Ge DB with Ge_2O backbonding near the GeO2/Ge(001) interface, 0.9 Å into the Ge from interface 1, total charge 0, reaction: Ge-H → bare Ge + H on a nearby anion
functional: r²SCAN + harmonic transition-state theory
remark: one path at one site in one model; only H's modes are counted; no tunnelling; not checked against measurements
kinetic isotope effect on the forward rate, hydrogen over deuterium (at 125 °C): 2.3
kinetic isotope effect on the forward rate, hydrogen over deuterium (at 400 °C): 1.8

β-Si3N4 (P63/m), Zn on Si's site, in its lowest form at each charge
functional: r2SCAN
remark: the supercell may bias an open shell's anisotropy; not checked against measurements
slope of the formation energy with tensile biaxial strain in the (001) plane (charge 0): -236 meV/%
slope of the formation energy with tensile strain under uniaxial stress along [100] (charge 0, minimum over orientations): -113 meV/%
slope of the formation energy with tensile strain under uniaxial stress along [100] (charge 0, maximum over orientations): -30 meV/%

H2O on fluorinated rutile GeO2(110) (5.6 terminal F and 5.6 bridging F per nm²), adsorbed as the whole molecule, 0.93 per square nanometre
functional: r²SCAN+rVV10
deformation energy of the surface: 0.02 eV
deformation energy of the adsorbate: 0.00 eV
interaction energy of the deformed adsorbate and surface: -0.37 eV
nonlocal dispersion term of the adsorption energy: -0.10 eV
zero-point energy change on adsorption: 0.07 eV
highest harmonic wavenumber of the adsorbate: 3875 cm-1

anatase TiO2 co-doped with 1 La and 1 Ta on Ti sites per 8 formula units, minimum-energy configuration among those examined, symmetry P1, at zero applied stress
functional: r²SCAN+rVV10
remark: not checked against measurements
effective coordination number of La: 5.7
largest displacement of La from its ideal site: 0.16 Å
mean bond length of Ta: 1.971 Å
shortest bond of Ta: 1.927 Å
effective coordination number of Ta: 5.9
largest displacement of Ta from its ideal site: 0.17 Å

amorphous In-Ga-Zn oxide (In:Ga:Zn = 3:1:1), O atom (bonded to 2 In and 2 Ga; to 1 In and 2 Ga without the defect; 3.44 Å from the defect) at an O vacancy (charge +2; the missing O was bonded to 2 In and 2 Zn; nearest metals Zn at 2.2 Å, In at 2.4 Å, In at 2.5 Å, Zn at 2.7 Å and Ga at 3.4 Å)
functional: r2SCAN
remark: such values missed their lab check; a learned potential made the glass
quadrupole coupling C_Q of ¹⁷O: 2.53 MHz
field-gradient asymmetry η: 0.85

the aqueous cleavage of the Ti-O bond of TiF3-OTi(OH)3 (a cluster model of TiO2) by HF, 3 further explicit waters, etchant at 1 mol/L, a path on which the metal first binds the new group
functional: PBE0-D3(BJ)/SMD//B3LYP-D4
remark: this method missed its lab check; rough, as its top isn't a saddle; the metal has fewer neighbors than in many solids, so may react far more easily than its film; the metal may hold too few waters; ωB97M-V's barriers on metals are below measured ones; forms with a further bridge, which can be much lower, were left out
Gibbs energy barrier at 25 °C (largest rise from the reactants or any minimum reached first): 47.5 kJ/mol
log10 of the Eyring rate per bond in s⁻¹ (25 °C, 1 mol/L of etchant): 4.5

P42/nmc tetragonal ZrO2, Cr on 12.5% of cation sites, compensating O vacancies on 3.12% of O sites, fully relaxed, single Zr28Cr4O62 SQS
functional: HSE06 on r²SCAN+rVV10 geometries
remark: not checked against measurements; the tetragonal cell is distorted, and is tetragonal only on average
calculated band gap (counting any defect levels): 3.33 eV

decomposition of chemisorbed or physisorbed SiClI3 to surface-bound SiI3 and Cl on Co/Si-terminated CoSi(100)
functional: RPBE//rev-vdW-DF2
energy of the transition state relative to the gas-phase reactant: -0.25 eV

cyclo[C(C)CHCHCHCH]_ads → cyclo[C(C)CCHCHCH]_ads + H_ads at the rhodium (211) surface
functional: r²SCAN+rVV10//rev-vdW-DF2
remark: not checked against measurements; the slab's lower magnetic state isn't used
reaction energy (each species adsorbed separately): 0.07 eV

reaction HfI* → Hf* + I* on Si-terminated HfSi(210) (axes b < c < a)
functional: harmonic transition-state theory on optB88-vdW//rev-vdW-DF2
remark: the same calculation in rev-vdW-DF2 missed its lab check on barriers
log10 of the forward rate constant in s⁻¹ (200 °C): 3.0
log10 of the forward rate constant in s⁻¹ (300 °C): 4.9
log10 of the forward rate constant in s⁻¹ (400 °C): 6.1
log10 of the backward rate constant in s⁻¹ (300 °C, per site at unit coverages): 13.1

sublimation 1/2 In2(C2H6NO)2(Me)4(s) → InC4H12NO(g) (C2H6NO has SMILES CN(C)[O-]), molecular solid, space group: P21/c, formula units per primitive cell: 2, packing: hypothetical, from the Ga analog
functional: r²SCAN+rVV10//rev-vdW-DF2
remark: the same calculation in rev-vdW-DF2 missed its lab check on differences between like compounds; the real compound may be bridged, and far less volatile
static sublimation energy (no vibrations): 138.3 kJ/mol
sublimation enthalpy at 298 K: 131.8 kJ/mol

monoclinic HfO2 (#14), Sn–C complex (Sn_Hf–C_O), charge +2, at a 3-fold site of O, C1 symmetry, local vibrational mode: the 2nd highest of 3
functional: r2SCAN
remark: its lab check passed, but had no case like this
harmonic wavenumber: 938 cm-1
harmonic wavenumber (¹³C in place of ¹²C at the defect's C): 915 cm-1
harmonic wavenumber (¹⁸O in place of ¹⁶O at an O 1.39 Å from the defect's C): 929 cm-1

a-In–Ga–Zn–O with cation ratio In:Ga:Zn = 2:2:1, Ga atom (bonded to 4 O; to 5 O without the defect; 3.79 Å from the defect) at interstitial H (charge -1; as H on metal; nearest metals Ga at 1.8 Å, In at 1.9 Å, Ga at 2.8 Å, In at 3.1 Å and In at 3.3 Å)
functional: LAK on r²SCAN geometries
remark: such values missed their lab check; a learned potential made the glass; usually not the lowest form at this charge
quadrupole coupling C_Q of ⁷¹Ga: 20.4 MHz

reaction Al(CH3)* → Al* + CH3* on Al-terminated γ-TiAl(110)
functional: rev-vdW-DF2
remark: this method missed its lab check
activation barrier from the adsorbed reactant: 1.23 eV

hexagonal Ti5Si3 (titanium silicide) (#193), (10-10) slab, outer planes as cut: Si2/Si2/Ti2/Ti2 at depths of 0.0/1.4/1.8/2.3 Å
functional: optB88-vdW//rev-vdW-DF2
remark: not checked against measurements
surface energy (at mid-range chemical potentials): 3.50 J/m²

interstitial H near the interface of SiO2 on Si(110), 0.2 Å into the Si from interface 1, bonded to 1 Si at charge +1, bonded to 1 Si at charge -1
functional: HISS
remark: one site in one model; one charge is only metastable; the same calculation in HSE06 missed its lab check
transition level above valence band of Si (+1/0): 1.62 eV

2H-WS2 (#194), S-site As
functional: HSE06 + a hydrogenic model with r²SCAN's band mass
remark: not checked against measurements
transition level above valence band (0/-1): 0.09 eV
transition level below conduction band (0/-1): 1.50 eV

the gas-phase reaction Al(CH3CH(CH2)CH3)Cl2 → Al(CH3)Cl2 + CH3CHCH2
functional: RPBE//PBE0-D3(BJ)
remark: the same calculation in ωB97M-V missed its lab check on main-group barriers
activation enthalpy at 298 K (one step): 136.3 kJ/mol

cubic Laves phase SrPt2, r2SCAN-relaxed structure
functional: LAK + Boltzmann transport with a constant mean free path
remark: the same calculation in r2SCAN missed its lab check; the mean Hall coefficient's sign depends on the scattering that is assumed
ordinary weak-field Hall coefficient at 295 K (negative if electron-like): -2.04 ×10⁻¹⁰ m³/C

amorphous phase of SiO2, one CH4 molecule, static, min.-energy site, 1 cell, d(center–nearest atom) = 3.51 Å in pristine glass, min. contact d(H···O) = 2.87 Å
functional: r²SCAN+rVV10
remark: a learned potential made the glass
Bader charge of the molecule: 0.00 e
longest bond length in the molecule: 1.093 Å
largest displacement of an atom of the glass: 0.01 Å
strain energy of the glass: 0.00 eV

isolated H⁰–Xe⁰ atom pair, lowest state identified, spin-unrestricted SCF
functional: scalar-relativistic r²SCAN
net number of unpaired spins (0.25 Å apart): 1
net number of unpaired spins (0.3 Å apart): 1
net number of unpaired spins (0.35 Å apart): 1
net number of unpaired spins (0.4 Å apart): 1
net number of unpaired spins (0.45 Å apart): 1
net number of unpaired spins (0.5 Å apart): 1

gas-phase ion-pair formation e⁻ + ScCl3(OMe2) → ScCl3⁻ + Me2O⁺ + e⁻
functional: r²SCAN-D4//ωB97X-D3(BJ)
remark: not checked against measurements
thermochemical threshold energy at 0 K: 9.10 eV

Y-doped wurtzite AlN with Y on 25% of cation sites, confined to alternate (0001) planes, relaxed lattice, Al36Y12N48 simulation cell
functional: r²SCAN+rVV10
mean Born effective charge of Al (perpendicular to c): 2.61 e
mean Born effective charge of Al (along c): 2.67 e
mean Born effective charge of Y (perpendicular to c): 3.28 e
mean Born effective charge of Y (along c): 3.11 e
mean Born effective charge of N (perpendicular to c): -2.78 e
mean Born effective charge of N (along c): -2.78 e

a shorted capacitor of wurtzite Al0.67Sc0.33N (0001) between Ti-ended TiN(111) electrodes, 8 cation planes thick, ordered alloy with zigzag chains of the rarer cation, at -2% biaxial strain, rock-salt TiN strained to fit the film, abrupt single-domain model
functional: RPBE on r²SCAN+rVV10 geometries
remark: the same calculation in HSE06 missed its lab check; the electrode is strained by up to 7.5%
electron barrier (interface that the polarization points away from): 0.81 eV
electron barrier (interface that the polarization points toward): 1.93 eV
hole barrier (interface that the polarization points away from): 2.49 eV
hole barrier (interface that the polarization points toward): 1.37 eV

interstitial H near the interface of Si4O5N2 on Si(001), 0.5 Å into the amorphous Si4O5N2 from interface 1, bonded to 1 Si at charge +1, bonded to 1 Si at charge -1
functional: HISS
remark: one site in one model; a metastable level in HSE06; includes a wider rearrangement of the stack; a lower state of another sort isn't counted; the H stays a proton, with its electrons on the stack's own atoms; not converged with the cell's size; the same calculation in HSE06 missed its lab check
transition level above valence band of Si (+1/0): 1.39 eV
transition level above valence band of Si (0/-1): 0.14 eV

single Cu adatom on the Au(111) surface
functional: RPBE
remark: the same calculation in r2SCAN+rVV10 missed its lab check on barriers
hopping diffusion barrier in the easiest direction: 0.102 eV

gaseous Ta(NtBu)⁻, anion of: (tert-butylimido)tantalum
functional: ωB97M-V//ωB97X-D3(BJ)
ground-state spin multiplicity: 3

water-induced Si–O bond scission in aqueous SiF3-OSi(OH)3 (a molecular model of SiO2), associative route in pure H₂O, 3 explicit waters in addition to the reactants
functional: DLPNO-CCSD(T)/CBS//B3LYP-D4 plus ωB97M-V/SMD solvation
remark: this method missed its lab check; the change with temperature is unreliable
log10 of the Eyring rate per bond in s⁻¹ (80 °C, in pure water): 5.0
log10 of the Eyring rate per bond in s⁻¹ (160 °C, in pure water): 4.6

gaseous GeF2Br2, name: dibromodifluorogermane
functional: ωB97X-D3(BJ)
Hirshfeld charge on the Ge atom: 0.52 e
Hirshfeld charge on each F atom: -0.21 e
Hirshfeld charge on each Br atom: -0.05 e

the gas-phase dissociation NiCp(allyl) → Ni(allyl) + Cp
functional: ωB97M-V//ωB97X-D3(BJ)
remark: not checked against measurements
bond dissociation energy at 0 K: 3.74 eV

orthorhombic ScPtP (scandium platinum phosphide) (#62), r2SCAN-relaxed structure, b < a < c
functional: r²SCAN+SOC
remark: its Fermi surface is small, so slight doping could change this greatly
product ρλ of resistivity and mean free path (constant mean free path, along a): 196 ×10⁻¹⁶ Ω m²
product ρλ of resistivity and mean free path (constant mean free path, along b): 150 ×10⁻¹⁶ Ω m²
product ρλ of resistivity and mean free path (constant mean free path, along c): 203 ×10⁻¹⁶ Ω m²
product ρλ of resistivity and mean free path (constant mean free path, from the conductivity's mean over directions): 180 ×10⁻¹⁶ Ω m²

amorphous InGaZnO4 surface bearing 6.9 OH groups per nm², HfCl4 adsorbed, 1.16 nm² supercell
functional: r²SCAN+rVV10
remark: includes a rearrangement of the surface; one patch of a glass that a learned potential made; the adsorbed molecule has a nearly broken bond; the slab has a lower form
shortest distance from the molecule's Hf to the surface's O: 1.91 Å
shortest distance from the molecule's Cl to the surface's Ga: 2.29 Å
shortest distance from the molecule's Cl to the surface's Zn: 2.53 Å
elongation of the molecule's most stretched Hf-Cl bond on adsorption: 23 %
net Bader charge of the adsorbed molecule: -0.15 e